{"formula": "In2PdSiSe6", "sg": "P1", "xc": "r²SCAN+rVV10", "crystallographic density Dx [g cm⁻³]": 5.52, "energy above the lowest-energy combination of other phases [meV atom⁻¹]": 31, "cohesive energy per atom [eV/atom]": 3.61}
{"formula": "Y3C9N15", "sg": "C2/m", "xc": "r²SCAN+rVV10", "atomic volume [Å³ per atom]": 15.1}
{"formula": "Co3Si5", "sg": "P-4n2", "case": "(103) surface", "xc": "DFT-r2SCAN", "remark": "perhaps lowered by a distortion", "surface energy per unit area [J/m2]": 0.76}
{"formula": "TiCuLa2O6", "sg": "C2/c", "xc": "DFT-HSE06", "atomic volume [Å³ per atom]": 12.7}
{"formula": "Zr2Ta8Mn9", "sg": "I4/mmm", "case": "double counting: fixed, bands: r2scan, kelvin: 600", "xc": "r²SCAN+DMFT at 600 K with a fixed double counting, paramagnetic", "DMFT gap in the paramagnetic phase [eV]": 0.0, "DMFT mass renormalization": 1.41, "Sommerfeld parameter γ per f.u. in dynamical mean-field theory (DMFT) [mJ/(mol K²)]": 43.8, "largest long-time local moment (z component, paramagnetic DMFT) [μ_B]": 0.81, "largest single-axis instantaneous local moment from dynamical mean-field theory [μ_B]": 2.05}
{"formula": "SnZn2Se4", "sg": "I-42m", "case": "light: 520, lifetime: 1, gap: HSE06, bands: semilocal", "xc": "AMSET (on r²SCAN's bands)", "electron mobility (μe) of the cell's absorber [cm2/V·s]": 244.8, "μh in the photovoltaic cell [cm2/V·s]": 26.8}
{"formula": "AlFe3O6", "sg": "Pna21", "xc": "r²SCAN+U", "calculated band gap [eV]": 2.18}
{"formula": "Rh2Nb2B3", "sg": "P63/mmc", "xc": "DFT-r2SCAN", "remark": "the magnetic order is undecided", "net spin moment [μ_B/atom]": 0.08}
{"formula": "Fe4Re", "sg": "I4/mmm", "xc": "DFT-r2SCAN", "ΔHf [eV/atom]": 0.02}
{"formula": "SiC2F8", "sg": "C2", "xc": "optB86b-vdW", "calculated band gap [eV]": 6.49}
{"formula": "In3ScSe6", "sg": "P3m1", "xc": "r²SCAN+rVV10", "crystallographic density Dx [g cm⁻³]": 5.30, "energy above the lowest-energy combination of other phases [meV atom⁻¹]": 13, "cohesive energy per atom [eV/atom]": 3.82}
{"formula": "Ga2Co2Gd(105)", "sg": "I4/mmm", "xc": "DFT-r2SCAN", "WF [eV]": 3.58}